{"formula": "Y₃CuS₃TeSe", "sg": "P-6", "xc": "PBEsol", "heat of formation [eV per atom]": -1.19}
{"formula": "Sn₈S₃Se₃Te₂", "sg": "Pm", "case": "-3% axial strain in the [100] direction", "xc": "rev-vdW-DF2", "E_strained − E_unstrained [meV per atom]": 1.982, "uniaxial stress (+ tensile, − compressive) [GPa]": -0.766}
{"formula": "Sn₃CuZr₅", "sg": "P6₃/mcm", "xc": "LAK", "mean density of states in a window of roughly ±0.4 eV centred on E_F [states/eV per atom]": 0.741}
{"formula": "Ni₂CoFe₃", "sg": "C2/m", "case": "ε_biax = +2% in the (001) plane", "xc": "EAM (force field)", "volume per atom [A^3/atom]": 11.3}
{"formula": "SnTi₂Sr₃O₉", "sg": "P4/mmm", "xc": "PBEsol", "volume per atom [A^3/atom]": 12.3}
{"formula": "ordered W₀.₂₅Mo₀.₇₅Se₂", "sg": "P-6m2", "case": "+1% axial strain in the [1-100] direction", "xc": "PET-MAD-S 1.6+D3(BJ) (machine-learned potential)", "volume per atom [A^3/atom]": 20.9}
{"formula": "FeBiO₃", "sg": "R3c", "case": "ε_biax = +1% in the (0001) plane", "measured": "FeBiO3 (perovskite): saturation moment per atom 0.01 μB (in a saturating field, 5 K, weak ferromagnetism of canted antiferromagnet, epitaxial film, SQUID magnetometry)", "xc": "PBEsol", "remark": "not the ground state", "net magnetization [Bohr magnetons per atom]": 0.65}
{"formula": "SnNiPF", "sg": "P4/mmm", "xc": "PBEsol", "remark": "without LO-TO splitting", "maximum zone-center phonon frequency (no LO-TO splitting) [cm^-1]": 359}